First-principles data

[PBE+D3(BJ)] SnCuO2 in P4mm, no. 99, free-standing 2D crystal, layer count 3: cleavage energy = 0.39 J/m²
[PBEsol] ilmenite-type MgGeO3 in R-3, no. 148, (11-20) face, 5.0 Å thin film: ionization energy = 6.88 eV
[PBE] IrPtGe2 in Pmn21, no. 31, (100) face, 9.1 Å thin film: work function = 4.76 eV
[MACE-MPA-0 (machine-learned potential)] Ba2LaNbO6 in C2/m, no. 12, neutral O-site vacancy (3-fold site), 30 atoms per supercell, pure elements as reference: formation energy = 5.31 eV
[r2SCAN] fluorite-type LuH2 in Fm-3m, no. 225, neutral H-site vacancy, 24-site supercell: mean outward shift of the defect site's first shell of neighbours = -0.009 Å, largest shift of a host atom = 0.028 Å
[PBE] MgZnAl4O8 in F-43m, N substituting for O (next to 3 Al and 1 Mg), 12.5% N: net spin moment of the cell = 1 μB, largest spin moment on one atom = 0.486 μB
[revPBE] Ga2AlAs3 in P3m1, no. 156, neutral Ga-site vacancy (site 1 of 2), 24-site supercell: calculated widest gap near the Fermi level = 0.703 eV, calculated gap between filled and empty levels = 0.000 eV
[PBE] Nb in Im-3m, no. 229, (001) face, 6.6 Å thin film: surface energy = 2.57 J/m²; vs experimental value: Nb (Im-3m): mean surface energy = 2.21 J/m² (at melting point, in vacuum, zero creep)